formula & symmetry & system & functional & result \\
\hline
AgCu$_2$SbSe$_4$ & I$\bar{4}$2m, #121 & 121Sb Mössbauer spectrum & r²SCAN & Sb IS vs. InSb -1.37 mm/s; quadrupolar coupling constant at the Sb nucleus -0.07 mm/s; principal EFG component V$_{zz}$ at the Sb site 0.165 ×10²¹ V/m²; EFG asymmetry parameter η at the Sb site 0.00 \\
BaRhBiSb & Cmcm, #63 & 121Sb Mössbauer spectrum & r²SCAN+rVV10 & Sb IS vs. InSb -0.54 mm/s; quadrupolar coupling constant at the Sb nucleus -12.85 mm/s; principal EFG component V$_{zz}$ at the Sb site 29.3 ×10²¹ V/m²; EFG asymmetry parameter η at the Sb site 0.59 \\
uranium antimonide (USb) & Pm$\bar{3}$m, #221 & 121Sb Mössbauer spectrum & r²SCAN+rVV10 & Sb IS vs. InSb 1.08 mm/s; quadrupolar coupling constant at the Sb nucleus 0.00 mm/s \\
SrNi$_2$SnSb & P4/nmm, #129 & 121Sb Mössbauer spectrum & r²SCAN & Sb IS vs. InSb 1.80 mm/s; quadrupolar coupling constant at the Sb nucleus -1.32 mm/s; principal EFG component V$_{zz}$ at the Sb site 3.01 ×10²¹ V/m²; EFG asymmetry parameter η at the Sb site 0.00 \\
Sn$_4$SbSe$_7$ & Cm, #8 & 121Sb Mössbauer spectrum & r²SCAN+rVV10 & Sb IS vs. InSb -6.07 mm/s; quadrupolar coupling constant at the Sb nucleus 2.88 mm/s; principal EFG component V$_{zz}$ at the Sb site -6.57 ×10²¹ V/m²; EFG asymmetry parameter η at the Sb site 0.18 \\
6H-perovskite Ba$_3$ZnSb$_2$O$_9$ & - & 121Sb Mössbauer spectrum & r²SCAN & Sb IS vs. InSb 7.59 mm/s; quadrupolar coupling constant at the Sb nucleus -0.77 mm/s; principal EFG component V$_{zz}$ at the Sb site 1.76 ×10²¹ V/m²; EFG asymmetry parameter η at the Sb site 0.00 \\
YSbAs2 & Pm & 121Sb Mössbauer spectrum & r²SCAN+rVV10 & Sb IS vs. InSb -3.89 mm/s; quadrupolar coupling constant at the Sb nucleus 3.61 mm/s; principal EFG component V$_{zz}$ at the Sb site -8.22 ×10²¹ V/m²; EFG asymmetry parameter η at the Sb site 0.24 \\
Sc5Sb2Te2 & Cmce & 121Sb Mössbauer spectrum & r²SCAN & Sb IS vs. InSb 1.65 mm/s; quadrupolar coupling constant at the Sb nucleus -2.32 mm/s; principal EFG component V$_{zz}$ at the Sb site 5.28 ×10²¹ V/m²; EFG asymmetry parameter η at the Sb site 0.54 \\
niobium iron antimonide half-Heusler & - & 121Sb Mössbauer spectrum & r²SCAN & Sb IS vs. InSb 3.19 mm/s; quadrupolar coupling constant at the Sb nucleus 0.00 mm/s \\
Ru$_6$Ga$_5$Sb & Immm, #71 & 121Sb Mössbauer spectrum & r²SCAN & Sb IS vs. InSb 3.91 mm/s; quadrupolar coupling constant at the Sb nucleus -0.46 mm/s; principal EFG component V$_{zz}$ at the Sb site 1.06 ×10²¹ V/m²; EFG asymmetry parameter η at the Sb site 0.57 \\
Ba6SbI3Br2 & C2/m & 121Sb Mössbauer spectrum & r²SCAN+rVV10 & Sb IS vs. InSb 1.05 mm/s; quadrupolar coupling constant at the Sb nucleus 0.14 mm/s; principal EFG component V$_{zz}$ at the Sb site -0.31 ×10²¹ V/m²; EFG asymmetry parameter η at the Sb site 0.28 \\
V$_6$InSb & Pm$\bar{3}$, #200 & 121Sb Mössbauer spectrum & r²SCAN & Sb IS vs. InSb 3.16 mm/s; quadrupolar coupling constant at the Sb nucleus -1.39 mm/s; principal EFG component V$_{zz}$ at the Sb site 3.17 ×10²¹ V/m²; EFG asymmetry parameter η at the Sb site 0.00 \\
Pd$_9$Sn$_2$Sb & P4/mmm, #123 & 121Sb Mössbauer spectrum & r²SCAN & Sb IS vs. InSb 0.53 mm/s; quadrupolar coupling constant at the Sb nucleus -0.86 mm/s; principal EFG component V$_{zz}$ at the Sb site 1.96 ×10²¹ V/m²; EFG asymmetry parameter η at the Sb site 0.00 \\
Cl6Cs2NaSb double perovskite & #225 & 121Sb nuclear gamma resonance (NGR) spectrum & r²SCAN+rVV10 & Sb IS vs. InSb -10.98 mm/s; quadrupolar coupling constant at the Sb nucleus 0.00 mm/s \\
Pt$_8$Zn$_2$Sb & C2/m, #12 & 121Sb Mössbauer spectrum & r²SCAN & Sb IS vs. InSb 1.48 mm/s; quadrupolar coupling constant at the Sb nucleus 5.42 mm/s; principal EFG component V$_{zz}$ at the Sb site -12.4 ×10²¹ V/m²; EFG asymmetry parameter η at the Sb site 0.41 \\
PdCuSb$_2$ & P$\bar{3}$m1, #164 & 121Sb Mössbauer spectrum & r²SCAN & Sb IS vs. InSb -1.30 mm/s; quadrupolar coupling constant at the Sb nucleus -2.45 mm/s; principal EFG component V$_{zz}$ at the Sb site 5.60 ×10²¹ V/m²; EFG asymmetry parameter η at the Sb site 0.00 \\
Pd$_2$PtSb & F$\bar{4}$3m, #216 & 121Sb Mössbauer spectrum & r²SCAN & Sb IS vs. InSb 1.61 mm/s; quadrupolar coupling constant at the Sb nucleus 0.00 mm/s \\
ordered ScZrSb$_{0.5}$As$_{0.5}$ & I4mm, #107 & 121Sb Mössbauer spectrum & r²SCAN & Sb IS vs. InSb 2.13 mm/s; quadrupolar coupling constant at the Sb nucleus -0.84 mm/s; principal EFG component V$_{zz}$ at the Sb site 1.92 ×10²¹ V/m²; EFG asymmetry parameter η at the Sb site 0.00 \\
MnSbSe2 & P21/m & 121Sb Mössbauer spectrum & r²SCAN+rVV10 & Sb IS vs. InSb -3.75 mm/s; quadrupolar coupling constant at the Sb nucleus -11.40 mm/s; principal EFG component V$_{zz}$ at the Sb site 26.0 ×10²¹ V/m²; EFG asymmetry parameter η at the Sb site 0.30 \\
PbLaCoSbO6 & Pc & Sb-121 Moessbauer spectrometry & r²SCAN & Sb IS vs. InSb 7.82 mm/s; quadrupolar coupling constant at the Sb nucleus 0.33 mm/s; principal EFG component V$_{zz}$ at the Sb site -0.75 ×10²¹ V/m²; EFG asymmetry parameter η at the Sb site 0.65 \\
ordered RhSb$_{0.5}$As$_{0.5}$ & Pmn2$_1$, #31 & 121Sb Mössbauer spectrum & r²SCAN & Sb IS vs. InSb 1.01 mm/s; quadrupolar coupling constant at the Sb nucleus 6.37 mm/s; principal EFG component V$_{zz}$ at the Sb site -14.5 ×10²¹ V/m²; EFG asymmetry parameter η at the Sb site 0.63 \\
Sr$_2$MgSbAs & Cmc2$_1$, #36 & 121Sb Mössbauer spectrum & r²SCAN+rVV10 & Sb IS vs. InSb 1.52 mm/s; quadrupolar coupling constant at the Sb nucleus 5.30 mm/s; principal EFG component V$_{zz}$ at the Sb site -12.1 ×10²¹ V/m²; EFG asymmetry parameter η at the Sb site 0.72 \\
Sc$_5$Sb$_2$P & Pnma, #62 & 121Sb Mössbauer spectrum & r²SCAN & Sb IS vs. InSb 1.88 mm/s; quadrupolar coupling constant at the Sb nucleus 2.56 mm/s; principal EFG component V$_{zz}$ at the Sb site -5.83 ×10²¹ V/m²; EFG asymmetry parameter η at the Sb site 0.59 \\
CaAg2BiSb & P4/nmm & 121Sb Mössbauer spectrum & r²SCAN+rVV10 & Sb IS vs. InSb 1.51 mm/s; quadrupolar coupling constant at the Sb nucleus -3.26 mm/s; principal EFG component V$_{zz}$ at the Sb site 7.43 ×10²¹ V/m²; EFG asymmetry parameter η at the Sb site 0.00 \\